Compound, Symmetry, Functional, Result
trigonal O1 Zr2, "P312, #149", r²SCAN, Zr 4d orbital occupancy per atom 2.8; Zr 4d-band center vs. EF (occupied states) -2.13 eV; O 2p orbital occupancy per atom 4.8; O 2p-band center vs. EF (occupied states) -7.13 eV
tetragonal Cr1 Ir1 Ni6, "I4/mmm, #139", r²SCAN, enthalpy of formation -0.01 eV atom⁻¹
PrTe2Se, Cmcm, r2SCAN+rVV10, ε2^inter(3 eV) 3.0; ε2^inter(5 eV) 10
CaLa2N, R3m, r2SCAN+rVV10, mean atomic volume 29.9 Å³/atom
rhombohedral At1 Cs1 O6 Sr2, "R3, #146", r²SCAN, nearest-neighbour At–O distance 2.01 Å; nearest-neighbour Sr–O distance 2.42 Å; nearest-neighbour Cs–O distance 2.82 Å
cubic Cs1 O6 Po2, "Fd3̄m, #227", r²SCAN, enthalpy of formation -1.01 eV atom⁻¹
orthorhombic Ir1 Mg2 Sc1, "Cmcm, #63", r²SCAN, 400–700 nm absorption cross section per volume of a sphere in water in the small-particle limit 19 μm²/μm³; 700–1350 nm absorption cross section per volume of a sphere in water in the small-particle limit 7.3 μm²/μm³
tetragonal Al1 Ge3 La2 Pt4, "P4̄m2, #115", r²SCAN, enthalpy of formation -1.09 eV atom⁻¹
GaOF, Pmmn, r2SCAN+rVV10, pressure coefficient of the band gap dE_g/dP 26.4 meV/GPa; calculated ∂Eg/∂(ln V) -1.48 eV; calculated volume deformation potential of the minimum direct band gap -1.48 eV; bulk modulus of elasticity 56.1 GPa
Rb2CaZrSe4, P2/m, r²SCAN, "bandgap (r2SCAN, SOC not included) 1.09 eV"
C8H16B2CaN4, Ccce, r2SCAN+rVV10, mh* (DOS) 3.0 m_e; NV (300 K) 1.3e+20 per cm³; E(VB) − E(VB−1) 0.02 eV
monoclinic C₅H₇Cl₃N₂O, "P2₁/c, #14", r2SCAN+rVV10 shifted to the HSE06 gap, refractive index extrapolated to infinite wavelength 1.77; high-frequency dielectric constant 3.14; refractive index at a wavelength of 589 nm 1.83; long-wavelength birefringence 0.353; birefringence at 589 nm 0.418; V-number 17